Calculated properties

Sc$_{3}$Rh$_{2}$In$_{3}$ [P$\bar{6}$2m, No. 189]; LDA; computed band gap: 0.00 eV
Cr2C [R-3m], (11-20) surface, 4.1 Å film; HSE06; computed band gap: 0.00 eV
Ba$_{2}$MgF$_{6}$ [P$\bar{3}$m1, No. 164], (10$\bar{1}$0) surface, 9.9 Å slab; r2SCAN (remark: doubtful); computed band gap: 5.87 eV
AlSnO3 [P-31m]; HSE06; computed band gap: 3.47 eV
BaB$_{6}$ (barium hexaboride) [Pm$\bar{3}$m, No. 221], (110) surface, 15.0 Å slab; vdW-DF3-opt1; computed band gap: 0.00 eV
Ru$_{5}$Ni$_{2}$ [R$\bar{3}$m, No. 166], (11$\bar{2}$0) surface, 6.6 Å slab; vdW-DF2; computed band gap: 0.00 eV
La$_{5}$As$_{4}$Bi [I4/mmm, No. 139]; HSE12s; computed band gap: 0.00 eV
MgY2Ag [P4/mmm], (110) surface, 5.2 Å film; HSE06; computed band gap: 0.00 eV